Calculated properties

K2PdS2 (#36), (010) face, slab thickness = 17.2 Å
functional: HISS+SOC
ionization potential: 4.1 eV

Ca3SiO4Br2 (#2), (110) face, slab thickness = 8.8 Å
functional: r²SCAN+rVV10
ionization potential: 6.1 eV